## Ba2HgZnO4 (space group No. 3), (100) biaxial strain, ε = +1.5%
PBE results
a: 7.124 Å
unit-cell edge length b: 6.128 Å
lattice constant c: 10.63 Å
ρ: 6.490 g/cm^3
average nearest-neighbor distance: 2.164 Å
minimum distance from Ba to its nearest neighbors: 2.616 Å

## Pb2BiAsO6 (space group No. 123)
PBE results
wavenumber of the lowest-lying optical phonon at the Brillouin zone centre (negative if imaginary): -308.6 cm⁻¹